Computed values

With r2SCAN+rVV10, we obtain for Si2Se3F2 in Pmn2_1 a density of 3.14 g/cm³, an energy above competing phases of 92 meV/atom and a cohesive energy of 4.23 eV/atom.